First-principles data

Calculations on Au4ZnGe2 (P4/mmm) with PET-OMat-S (machine-learned potential) (remark: without LO-TO splitting) yield a highest-frequency Γ mode without LO–TO splitting of 151 cm^-1.

With PET-OMAD-S (machine-learned potential), we obtain for W5Mo4 (I4/mmm) (-3% biaxial (100) strain at constant perpendicular cell length) (remark: without LO-TO splitting) a highest-frequency Γ mode without LO–TO splitting of 279 cm^-1.

Calculations on SrIrGe2 (R-3m) (+0.75% (0001) biaxial strain) with PBEsol (remark: without LO-TO splitting) yield a highest-frequency Γ mode without LO–TO splitting of 196 cm^-1.

Calculations on In4GeS3 (I4/mmm) ([100] axis strained uniaxially by -1%) with r2SCAN (remark: without LO-TO splitting) yield a highest-frequency Γ mode without LO–TO splitting of 212 cm^-1.